First-principles data

compound & symmetry & method & remark & result \\
\hline
Ba2ZrHfO6 & P4/mmm & PBEsol & doubtful & hole conductivity effective mass (directional harmonic mean) 1.194 mₑ \\
monocalcium arsenate & P-1 & HSE06@PBE & - & calculated E_gap 5.68 eV \\